First-principles data

When CdBeTe2 [P-4m2] is calculated with r2SCAN+rVV10 and r2SCAN, the maximum longitudinal piezoelectric stress coefficient is 0.01 C/m2, the maximum longitudinal piezoelectric strain coefficient is 0.1 pC/N, the largest shear component of the piezoelectric strain tensor is 0.5 pC/N, the magnitude of d$_h$ is 0.0 pC/N, the piezoelectric voltage constant g$_{33}$ maximized over crystal orientation is 1.6 mV m/N and the max. thickness-mode k² is 0.0 %.